r2SCAN+D3(BJ) predicts that C2H3AuClN (space group P21/m) (at 1.5 GPa) has a unit-cell parameter a of 3.704 Å, a cell parameter along the b axis of 5.974 Å, a c-axis lattice parameter of 9.052 Å, a ρ_calc of 4.537 g/cm3, a mean NN distance of 1.357 Å and a minimum first-shell coordination distance d_min of Cl of 2.283 Å.
r²SCAN gives Ni2GeS4 (space group Fd-3m) (-3% biaxial strain in the (001) plane) (remark: doubtful) a strain-induced change in total energy of 2.707 meV/atom.